At the PET-OMat-S+D3(BJ) (machine-learned potential) level, a neutral S interstitial (Sᵢ) in orthorhombic Li₂S in Immm ((110) biaxial strain ε = +3.6%, 24-atom cell, Li-rich limit) shows a defect formation energy of 5.34 eV.

At the PET-OMat-S (machine-learned potential) level, neutral Al on the Cu site (Al_Cu) in orthorhombic AgCuAl in Imm2 (pure-element reservoirs, 27-atom supercell) (remark: doubtful) shows a defect formation energy of 0.46 eV.

At the PBE level, a neutral N interstitial defect (Nᵢ) in cuprostibite (Cu₂Sb) (Sb-rich case, periodic cell with 24 atoms) shows a defect formation energy of 2.67 eV.

According to PET-OMAD-S (machine-learned potential), neutral Si on the Ti site (Si_Ti) in orthorhombic TiTaSi₄ in Amm2 (pure-element reservoirs, 30-atom supercell) has a defect formation energy of 3.94 eV.

At the PBEsol level, the neutral Ga vacancy (V_Ga) (site 4 of 4) in trigonal Ga₄SbAs₃ in P3m1 (pure-element reservoirs, 32-atom supercell) (remark: doubtful) shows a defect formation energy of 1.45 eV.

At the PET-OMat-S (machine-learned potential) level, the neutral N vacancy (V_N) in anti-rutile Ti₂N (N-rich case, periodic cell with 24 atoms) shows a defect formation energy of 4.29 eV.

According to PBE+D3(BJ), the neutral Se vacancy (V_Se) (site 2 of 3) in trigonal In₄Se₃S in P3m1 (pure-element reservoirs, 32-atom supercell) (remark: doubtful) has a defect formation energy of 2.26 eV.

According to MACE-MPA-0 (machine-learned potential), the neutral Al vacancy (V_Al) (site 1 of 4) in trigonal GaAlAs₂ in P3m1 (pure-element reservoirs, 48-atom supercell) has a defect formation energy of 3.52 eV.

According to AM05, a neutral Li vacancy (next to 5 Li and 4 N) in Li16Nb2N8O in R-3 (27-atom cell, from the pure elements) (remark: doubtful: it includes the strain energy of another functional's geometry) has a defect formation energy of 2.70 eV.

At the PBE level, a neutral Rh-on-Y antisite in YRh2 in Fd-3m (24-atom cell, Rh-rich) (remark: doubtful: it includes the strain energy of another functional's geometry) shows a defect formation energy of 0.08 eV.

At the PET-OMat-S (machine-learned potential) level, the neutral C vacancy (V_C) in rhombohedral Hf₂Ti₂CN₃ in R3m (pure-element reservoirs, 32-atom supercell) shows a defect formation energy of 1.51 eV.

According to LDA, a neutral Se interstitial (Seᵢ) in tetragonal In₂TeSe in P4/mmm (pure-element reservoirs, 32-atom supercell) (remark: doubtful: it includes the strain energy of another functional's geometry) has a defect formation energy of -0.16 eV.